Simulation summary

Within DFT (r2SCAN), Cs2GeCl3Br [I4mm] (on the lattice of Cs2SnCl3Br) is found to have a hole effective mass (harmonic mean over directions) of 0.395 m_e. Mn2CaO8 [P-3m1] was studied in HSE06+D3(BJ) (remark: doubtful), where its hole effective mass (harmonic mean over directions) equals 2.641 m_e. MgMnMo2O8 [P2] (-0.5% biaxial strain in the (010) plane) was studied in DFT (PBEsol), where its hole effective mass (harmonic mean over directions) equals 0.860 m_e, its largest on-site spin moment equals 4.098 Bohr magnetons, its strain energy per atom equals 0.529 meV/atom and its average in-plane stress (tensile positive) equals -1.278 GPa. TiMgO3 [P4mm] was studied in LDA+U (remark: doubtful), where its hole effective mass (harmonic mean over directions) equals 1.329 m_e. C4H5NO4Se [P-1] was studied in HSE06+D3(BJ) (remark: doubtful), where its hole effective mass (harmonic mean over directions) equals 6.650 m_e. Within DFT (PBEsol), BeP2 [P2_1/c] (at 5 GPa) is found to have a hole effective mass (harmonic mean over directions) of 0.393 m_e. B4P3As [P3m1] was studied in rMGGAC, where its hole effective mass (harmonic mean over directions) equals 0.323 m_e. C2HgN2 [I-42d] was studied in r²SCAN+D3(BJ), where its hole effective mass (harmonic mean over directions) equals 2.281 m_e.